First-principles data

In4Rh2YLa in #12 was studied in optPBE-vdW, where its volume per atom equals 23 Å3/atom.
CuAl8 in I4/mmm (+2% biaxial strain in the (001) plane, other dimensions held) was studied in mTASK, where its theoretical band gap equals 0.0 eV.
Within MACE-MPA-0 (machine-learned potential), Mg5Y in Cmmm is found to have a formation energy from the elements of 0.0 eV/atom.
Within HSE06, Pb3MgSe2Te2 in #160 (-2% biaxial strain in the (10-10) plane) is found to have a theoretical direct gap Eg,dir of 0.994 eV, an energy relative to the unstrained structure of 5.809 meV atom⁻¹ and a half-trace of the in-plane stress tensor (compression negative) of -1.589 GPa.
InFe2Si in #123 (spins alternating (110) planes) was studied in PBEsol, where its volume per atom equals 12 Å3/atom.
Within PBEsol, Pt3Ni3Ge4 in Cm (at 2.5 GPa) is found to have a density of states within about 0.2 eV of the Fermi energy of 0.418 states/eV per atom.
Within r2SCAN, CoMoNb in #8 (at 7.5 GPa) is found to have a lattice constant a of 8.006 angstrom, a length of lattice vector b of 7.377 angstrom, a c lattice constant of 6.114 angstrom, a crystal density of 9.660 g cm⁻³, an average nearest-neighbor distance ⟨dNN⟩ of 2.521 angstrom and a minimum distance from Mo to its nearest neighbors of 2.422 angstrom.
Within GFN1-xTB (tight binding), W3Se4 in #176 (remark: doubtful: it relaxed to a cell whose proportions differ from the given one's by over 8%) is found to have a theoretical band gap of 0.0 eV.